Formula; System; Functional; r(Si–Ge_leaving) [Å]; Modulus of the imaginary frequency ω_i [cm⁻¹]
Si(OH)2F-GeH3 SiGe cluster at the second transition state of aqueous H2O2 oxidation of its Si-Ge bond; "3 further explicit waters, etchant at 1 mol/L, multistep oxidation; at this point: Ge-O forms, Si-Ge breaks, O-O breaks and H transfer"; B3LYP-D4/C-PCM; 2.501; 472